Calculated properties

* W2P3 (C2/m, #12): LDA average DOS within approximately ±0.2 eV of the Fermi level 0.330 states/eV per atom
* C49 ZrSi2, (1 0 0)-oriented surface, 7.3 Å film: HSE12s average DOS within approximately ±0.2 eV of the Fermi level 0.604 states/eV per atom